Simulation summary

| compound | space group | theory | unscreened plasma energy of free electrons [eV] | least unscreened plasma energy over polarisations [eV] | lowest plasmon [eV] | plasmonic quality −ε1/ε2 at 633 nm | sunlight absorbed by an opaque piece [%] | daylight through a 10 nm film [%] |
|---|---|---|---|---|---|---|---|---|
| AgZn5Al6 | #65 | r2SCAN | 10.04 | 9.61 | 14.51 | 1.1 | 13 | 13 |